Calculated properties

According to r2SCAN meta-GGA, Ba$_{5}$Sb$_{2}$OS (No. 123) has an electron effective mass of 0.27 m_e. At the DFT-LDA level, C$_{4}$H$_{8}$N$_{10}$O$_{8}$ (No. 2) (pressure: 2 GPa) (remark: doubtful) shows an electron effective mass of 4.33 m_e. According to vdW-DF3-opt1, SbGaO$_{3}$ (No. 160) has an electron effective mass of 0.34 m_e. At the HSE06 hybrid DFT level, orthorhombic BeSiN2 (Pna21) (-1.5% biaxial strain in the (010) plane) shows an electron effective mass of 0.45 m_e.